Ga2Cu5Ti (space group P4/mmm) / r²SCAN / reflectance dip wavelength 600 nm / reflectivity at the bottom of the spectral dip 46 %
GaPd2Y (space group R-3m) / r²SCAN / reflectance dip wavelength 400 nm / reflectivity at the bottom of the spectral dip 33 %
Pd6Y2Si (space group Fm-3m) / r²SCAN / reflectance dip wavelength 690 nm / reflectivity at the bottom of the spectral dip 44 %
ZnRuNiNb (space group F-43m) / r²SCAN / reflectance dip wavelength 480 nm / reflectivity at the bottom of the spectral dip 54 %